Calculated properties

CsPt2Se3 (space group R-3m) was studied in hybrid DFT (HSE06), where its computed E_g^dir equals 1.76 eV and its computed band gap including spin-orbit coupling equals 1.59 eV.

Ba2HfTiO6 (space group Fm-3m) was studied in hybrid DFT (HSE06), where its computed E_g^dir equals 4.02 eV.

InGa3As4 (space group P-43m) was studied in HSEsol, where its computed E_g^dir equals 0.98 eV, its computed band gap including spin-orbit coupling equals 0.86 eV, its ρ_calc equals 5.49 g/cm³ and its energy relative to the most stable decomposition products equals 19 meV per atom. As measured, In0.25Ga0.75As (alloy, F-43m) has a band gap of 1.18 eV (film, strained on GaAs, optical measurement).

KNaTeO3 (space group P-3) was studied in hybrid DFT (HSE06), where its computed E_g^dir equals 5.00 eV and its computed band gap including spin-orbit coupling equals 4.68 eV.

Within hybrid DFT (HSE06), In2Cr3O8 (space group C2/m) is found to have a computed E_g^dir of 0.86 eV.

BaZn2(PO4)2 (space group P21/c) was studied in hybrid DFT (HSE06), where its computed E_g^dir equals 6.12 eV.

Mg4ZnSe5 (space group R3m) was studied in hybrid DFT (HSE06), where its computed E_g^dir equals 3.02 eV.

Within DFT (r2SCAN), ZnBeSi2N4 (space group Pc) is found to have a computed E_g^dir of 5.16 eV.

Within r2SCANh, antifluorite Mg2C is found to have a computed E_g^dir of 2.50 eV, a ρ_calc of 2.54 g/cm³ and an energy relative to the most stable decomposition products of 161 meV per atom. Experimentally, Mg2C (Fm-3m) has a density of 2.503 g/cm³ (cubic).

AgAuTeS3 (space group P21/m) was studied in r2SCANh, where its computed E_g^dir equals 1.41 eV, its computed band gap including spin-orbit coupling equals 0.64 eV, its ρ_calc equals 6.22 g/cm³ and its energy relative to the most stable decomposition products equals 23 meV per atom.

Within hybrid DFT (HSE06), Mn3WO6 (space group R3) is found to have a computed E_g^dir of 2.94 eV.

Bi2ZnTiO6 (space group Cm) was studied in hybrid DFT (HSE06), where its computed E_g^dir equals 3.71 eV.